Computed values

compound  space group  theory  result
W3CrB2  Fmm2, #42  r²SCAN  free-carrier plasma energy without interband screening 4.00 eV; lowest unscreened intraband plasma energy over electric-field directions 3.66 eV; total solar absorptance of an opaque surface 42 %; visible light transmittance of a 10 nm film 19 %; width of the hyperbolic frequency range 0.00 eV; average interband ε₂ between 800 and 2500 nm 42
Ba2AgAu3Ga4  P-4m2, #115  r²SCAN  Im ε_inter at ħω = 3 eV 6.2; Im ε_inter at ħω = 5 eV 6.2